Calculated properties

ωB97X-D3(BJ) gives an intermediate of the gas-phase protolysis Pt(MeCp)(CH3)2Cl + HCl → Pt(MeCp)(CH3)Cl2 + CH4 (singlet, whose only reacting bonds are the old Pt-C and the new H-C) a Pt–C distance (bond broken in the reaction) of 2.49 Å, a Mayer bond order of the Pt–C bond broken in the reaction of 0.36, a H–Cl distance (bond broken in the reaction) of 2.39 Å, a Mayer bond order of the H–Cl bond broken in the reaction of 0.13, a Pt–Cl distance (bond formed in the reaction) of 3.54 Å and a Pt-Cl Mayer bond order (bond formed by the reaction) of 0.16.

ωB97X-D3(BJ) gives the transition state of the gas-phase protolysis Pt(CH3)2(cod) + (CH3)2NNH2 → Pt(CH3N(CH3)NH)(CH3)(cod) + CH4 (singlet path; cod: 1,5-cyclooctadiene) a breaking Pt–C bond length of 2.46 Å, a Pt-C Mayer bond order (breaking bond) of 0.47, a breaking H–N bond length of 1.29 Å, a H-N Mayer bond order (breaking bond) of 0.37, a Pt···N separation in the nascent bond of 2.19 Å and a Mayer bond order of the developing platinum–nitrogen bond of 0.44.

ωB97X-D3(BJ) predicts that the transition state of the gas-phase protolysis Pt(CH3)2(cod) + H2O2 → Pt(CH3)(OOH)(cod) + CH4 (singlet path; cod: 1,5-cyclooctadiene) has a breaking Pt–C bond length of 2.36 Å, a Pt-C Mayer bond order (breaking bond) of 0.48, a breaking H–O bond length of 1.29 Å, a H-O Mayer bond order (breaking bond) of 0.37, a Pt···O separation in the nascent bond of 2.37 Å and a Mayer bond order of the developing platinum–oxygen bond of 0.25.

ωB97X-D3(BJ) predicts that the gas-phase protolysis Pt(CH2CHCH2)2 + CH3C(O)OH → Pt(CH2CHCH2)(CH3C(O)O) + CH3CHCH2 has a length of the first reactant's platinum–carbon bond undergoing reaction of 2.11 Å, a Pt–C Mayer bond order in the first reactant (reacting bond) of 1.77, a Hirshfeld charge q_Pt in reactant 1 of 0.27 e, an internuclear distance of the reacting H–O bond in the second reactant of 0.97 Å and a Mayer's bond order for the reacting hydrogen-oxygen bond in the second-listed reactant of 0.95.

ωB97X-D3(BJ) predicts that the gas-phase protolysis Pt(CH3O)(CH3)(cod) + CH3OH → Pt(CH3O)2(cod) + CH4 (cod: 1,5-cyclooctadiene) has a length of the first reactant's platinum–carbon bond undergoing reaction of 2.04 Å, a Pt–C Mayer bond order in the first reactant (reacting bond) of 0.94, a Hirshfeld charge q_Pt in reactant 1 of 0.44 e, an internuclear distance of the reacting H–O bond in the second reactant of 0.96 Å and a Mayer's bond order for the reacting hydrogen-oxygen bond in the second-listed reactant of 0.98.

ωB97X-D3(BJ) predicts that the reactant complex of the gas-phase ligand exchange Pt(MeCp)(CH3)3 + Al(C2H5)3 → Pt(C2H5)(MeCp)(CH3)2 + Al(C2H5)2(CH3) (singlet spin state) has a Pt–C distance (bond broken in the reaction) of 2.06 Å, a Mayer bond order of the Pt–C bond broken in the reaction of 0.99, an Al–C distance (bond broken in the reaction) of 1.99 Å, a Mayer bond order of the Al–C bond broken in the reaction of 1.04, a Pt–C distance (bond formed in the reaction) of 4.08 Å and a Pt-C Mayer bond order (bond formed by the reaction) of 0.00.